First-principles data

beta-MoGe2, La_Mo, 1 in every 9 substituted by DFT-r2SCAN => a 3.386 Å, lattice parameter c 8.393 Å, mean dopant–neighbour distance over the 10 closest atoms 2.906 Å, change in cell volume per atom 6.665 %